DFT results

BaBr2H in P2/m, No. 10 was studied in DFT-HSE06, where its unit-cell parameter a equals 5.466 Å, its unit-cell edge length b equals 5.510 Å and its c lattice constant equals 7.780 Å. Within DFT-PBEsol, the neutral point defect V_{Mg} (site 3 of 3) in Mg5SrY4 in P4/mmm, No. 123 (40 atoms per supercell) is found to have a density of states N(E) averaged over approximately E_F ± 0.4 eV of 1.059 states/eV per atom. SSb2Se2 in C2/m, No. 12 was studied in r2SCAN+D3(BJ), where its onset energy of strong light absorption (abs. coeff. 10/μm) equals 1.234 eV, its optical reflectivity at a wavelength of 589 nm equals 54.99 %, its real refractive index (589 nm) equals 5.226, its extinction coefficient at 589 nm equals 2.771, its real refractive index (193 nm) equals 0.983 and its extinction coefficient at 193 nm equals 1.604. the Ag2Se3Sn (010) surface in Cmc2_1, No. 36 (3.7 Å thick) was studied in DFT-HSE06, where its E_vac − E_CBM equals 3.93 eV.